DFT results

formula, space group, method, remark, mixing energy relative to PbZrS3 and PbZrSe3 in the R3m structure [meV per atom]
ordered PbZrSe2.5S0.5, Pm, DFT-PBE, doubtful: it includes the strain energy of another functional's geometry, -6.283